Simulation summary

Formula & Space group & Functional & Result & measured \\
\hline
Ag24 Pd11 Sb1 & Cm & r2SCAN meta-GGA & density 10.78 g/cm³; energy above competing phases 41 meV/atom; cohesive energy 3.31 eV/atom; states at Fermi level 0.27 per eV per atom & - \\
TiVGe & P4/nmm & r2SCAN meta-GGA & density 6.33 g/cm³; energy above competing phases -26 meV/atom; cohesive energy 5.03 eV/atom; states at Fermi level 0.55 per eV per atom & - \\
Bi1 Na1 O6 Ti2 & Pmc2₁ & r2SCAN meta-GGA & density 6.07 g/cm³; energy above competing phases 0 meV/atom; cohesive energy 5.63 eV/atom & Na0.5Bi0.5TiO3 (alloy, rhombohedral perovskite, R3c): density = 6.01 g/cm³ (ceramic, X-ray density, powder XRD Rietveld) \\
Be1 Ca7 F48 Nb8 & P1 & r2SCAN meta-GGA & density 2.79 g/cm³; energy above competing phases 54 meV/atom; cohesive energy 5.32 eV/atom & - \\
Bi1 Hg2 Pt1 & Cmce & r2SCAN meta-GGA & density 13.08 g/cm³; energy above competing phases 216 meV/atom; cohesive energy 2.20 eV/atom; states at Fermi level 0.32 per eV per atom & - \\
Ca2 Ge4 Zr3 & P2₁/c & DFT (PBEsol) & density 5.68 g/cm³; energy above competing phases 60 meV/atom; states at Fermi level 0.80 per eV per atom & - \\
Mo4 Re3 Si22 W4 & Cm & r2SCAN meta-GGA & density 8.70 g/cm³; energy above competing phases 37 meV/atom; cohesive energy 5.80 eV/atom; states at Fermi level 0.22 per eV per atom & - \\
BaGd3YSi3O13 & P63 & r2SCAN meta-GGA & density 5.97 g/cm³; energy above competing phases 8 meV/atom; cohesive energy 6.80 eV/atom & - \\
trirutile-type Bi₂MgO₆ & - & r2SCAN meta-GGA & density 7.81 g/cm³; cohesive energy 3.98 eV/atom & - \\
Ir1 Mg1 Ni1 & Imma & r2SCAN meta-GGA & density 10.54 g/cm³; energy above competing phases 15 meV/atom; cohesive energy 4.77 eV/atom; states at Fermi level 0.68 per eV per atom & - \\
Au3 C4 Zr6 & R3̄m & DFT (PBEsol) & density 9.73 g/cm³; energy above competing phases 39 meV/atom; states at Fermi level 0.43 per eV per atom & - \\
C15 Hf4 Zr12 & Im3̄m & r2SCAN meta-GGA & density 7.98 g/cm³; energy above competing phases 4 meV/atom; cohesive energy 7.72 eV/atom; states at Fermi level 0.13 per eV per atom & - \\